Crystal; Space group; System; Method; Remark; Result
Cu2MgO3; Pmmn, no. 59; fluorine dopant on an oxygen site (5-fold site), 16.7% F substitution; r²SCAN; -; "lattice parameter along the a axis 4.024 angstrom; unit-cell parameter b 9.746 angstrom; unit-cell parameter c 3.193 angstrom; average distance from the dopant site to its 5 nearest neighbors 2.252 angstrom; volume change per atom 3.991 %"
Ni3C; P6322; neutral C interstitial, 24-atom cell, Ni-rich; MACE-MPA-0 (machine-learned potential); -; formation energy 1.20 eV
chromium diboride; P63/mmc, no. 194; neutral chromium vacancy defect, simulation box of 48 atoms; MS1; -; mean density of states in a window of roughly ±0.4 eV centred on E_F 0.321 states/eV per atom
Zn4AgNi(100) surface; C2/m, no. 12; 8.6 Å thin film; OFR2; doubtful; mean density of states in a window of roughly ±0.2 eV centred on E_F 0.358 states/eV per atom
NaBaIrH6; F-43m; Mn substituting for Ir, 1 in 4; MS0; -; "M_tot per cell 2 μ_B; largest atomic spin magnetic moment 2.074 μ_B"
orthorhombic Cu3AsS4; -; tin dopant on a copper site (site 2 of 2), sublattice concentration 1/12; GGA-PBEsol; -; "lattice parameter along the a axis 7.480 angstrom; unit-cell parameter b 6.432 angstrom; unit-cell parameter c 6.175 angstrom; average distance from the dopant site to its 4 nearest neighbors 2.424 angstrom; volume change per atom 4.858 %"
Ag3Pt2Sc3(10-10) surface; P-62m, no. 189; 12.5 Å thin film; rev-vdW-DF2; doubtful: it includes the strain energy of another functional's geometry; surface energy per unit area 1.88 J/m^2
Au5Ba2Sb2As; P-4m2, no. 115; -; PET-OMat-S (machine-learned potential); -; "stiffness matrix element C44 7.08 GPa; maximum zone-centre phonon frequency ω_max of the modelled cell 142.1 cm^-1; polycrystalline Poisson's ratio ν (Hill average) 0.412; longitudinal wave velocity of the polycrystalline aggregate 2.715 km/s; polycrystalline shear wave velocity 1.052 km/s; θ_D^el 118.5 K"
Sc3Si5; P1, no. 1; neutral silicon vacancy defect (6-fold site), Si-rich limit, 32-atom supercell; GGA-PBEsol; -; formation energy 1.39 eV
CdLiPSe4; I-4, no. 82; neutral cadmium-on-lithium antisite, simulation box of 35 atoms; HSE06; -; "calculated maximum bandgap in the neighbourhood of the Fermi energy 2.560 eV; calculated energy gap between occupied and unoccupied states 0.000 eV"
GaCuSiSe4; I-4, no. 82; neutral copper vacancy defect, supercell size: 35 atoms, reference: pure elements; vdW-DF-C09; doubtful: it includes the strain energy of another functional's geometry; formation energy 0.49 eV
In3Al2P5; I-4m2; -; r²SCAN; -; volume 23.5 Å³/atom
MgSc6Ir5; C2/m; Mn substituting for Ir (site 1 of 3), 1 in 10; BEEF-vdW; -; mean density of states in a window of roughly ±0.4 eV centred on E_F 0.557 states/eV per atom
BiAuOS; Cmme, no. 67; -; SG4; -; mean density of states in a window of roughly ±0.4 eV centred on E_F 0.049 states/eV per atom
Al2Zn9Mg3(010) surface; Immm, no. 71; 9.5 Å thin film; HSE12s; -; work function Φ 4.19 eV
In6Mg2SrBa; C222, no. 21; -; r²SCAN; -; K_0 41 GPa